Calculated properties

At the LDA level, Ge2SiN4 (I-42d) ((100) in-plane biaxial strain of -0.75%) shows a computed smallest direct gap of 2.824 eV.

According to WC, RbAgO (I4/mmm) (started as I-4m2) has a computed smallest direct gap of 1.459 eV.

According to PBE, BaSrHf2O6 (P4/mmm) (under uniaxial strain of +1% in the [110] direction) has a computed smallest direct gap of 3.904 eV.

According to GW (G0W0 from PBE), FeB2 (Pnma) ((010) in-plane biaxial strain of +1%) has a computed smallest direct gap of 0.703 eV.